Calculations on the (112) surface plane of tetragonal AlSr3HO4 (I4/mcm) (terminated by half a plane of Sr4O2 over 2 O, from the bulk band edges) with DFT-r2SCAN yield an E_vac − E_VBM of 3.1 eV.
Calculations on the (001) surface plane of monoclinic chromyl fluoride (P21/c) (terminated by F over O, from the bulk band edges) with r²SCAN+rVV10 yield an E_vac − E_VBM of 9.3 eV.
Calculations on the (110) surface of Be2GeSiN4 (I-4) (ending in BeSiN2 over BeGeN2, from the bulk band edges) with DFT-HSE06 yield an E_vac − E_VBM of 7.5 eV.
With r²SCAN+U, we obtain for the (010) surface plane of monoclinic MoHfO4 (C2/m) (terminated by O over HfMoO2, from the bulk band edges) an E_vac − E_VBM of 6.5 eV.
Calculations on the (010) surface plane of triclinic Sm(NH2SO3)3·2H2O (P-1) (terminated by 3 H over NH2O, from the bulk band edges) with DFT-HSE06 (remark: 4f levels left out) yield an E_vac − E_VBM of 8.1 eV.
With DFT-r2SCAN, we obtain for the (111) surface plane of tetragonal In3Ru (P42/mnm) (terminated by half a plane of In over In, from the bulk band edges) an E_vac − E_VBM of 4.3 eV.
Calculations on the (001) surface plane of triclinic InMnF3 (P-1) (terminated by In over F, from the bulk band edges) with r²SCAN+U+rVV10 yield an E_vac − E_VBM of 4.5 eV.
With DFT-r2SCAN, we obtain for the (100) surface plane of half-Heusler PdYSb (terminated by half a plane of Pd over YSb, from the bulk band edges) an E_vac − E_VBM of 3.6 eV.